## BaZnF4 [Cmc2_1], -0.5% uniaxial strain along [100]
DFT-r2SCAN results
lowest optical phonon at the zone centre (negative if imaginary): 52.85 cm⁻¹
mean electronic relative permittivity: 2.406
long-wavelength refractive index (mean over directions): 1.551
experimental value: unstrained BaZnF4 (Cmc21): refractive index = 1.507 (at 1060 nm, middle principal value)

## La2Ti2O7 pyrochlore, +1% biaxial strain in the (001) plane
DFT-r2SCAN results
lowest optical phonon at the zone centre (negative if imaginary): -140.3 cm⁻¹

## Pd4GeSi3 [P21]
PET-OMat-S (machine-learned potential) results
lowest optical phonon at the zone centre (negative if imaginary): 70.47 cm⁻¹

## TaRhCo2 [P4/mmm]
r2SCAN+rVV10 results
lowest optical phonon at the zone centre (negative if imaginary): 142.1 cm⁻¹

## LuBiAl2O6 [P4/mmm]
SevenNet-0 (machine-learned potential) results
lowest optical phonon at the zone centre (negative if imaginary): -155.8 cm⁻¹

## TlBiS2 [R-3m]
DFT-PBEsol results
lowest optical phonon at the zone centre (negative if imaginary): 42.87 cm⁻¹

## AlSb [F-43m], -2.4% uniaxial strain along [110], other dimensions held
DFT-PBEsol results
lowest optical phonon at the zone centre (negative if imaginary): 317.3 cm⁻¹
mean electronic relative permittivity: 11.67
experimental value: unstrained AlSb (F-43m): electronic permittivity = 10.24 (300 K)

## In2Te5 [I4/m], +0.75% uniaxial strain along [001]
DFT-PBEsol results
lowest optical phonon at the zone centre (negative if imaginary): 39.41 cm⁻¹

## TiWAl2 [Pmmm]
DFT-PBEsol results
lowest optical phonon at the zone centre (negative if imaginary): 32.45 cm⁻¹

## Cu3Au-type PdAu3, -3% uniaxial strain along [001]
DFT-PBEsol results
lowest optical phonon at the zone centre (negative if imaginary): 89.47 cm⁻¹

## 2H-WSe2 [P6_3/mmc], at 1.5 GPa
GFN1-xTB (tight binding) results
lowest optical phonon at the zone centre (negative if imaginary): 27.04 cm⁻¹

## ordered Al0.25In0.75Bi [P-43m]
DFT-PBE results
lowest optical phonon at the zone centre (negative if imaginary): 19.20 cm⁻¹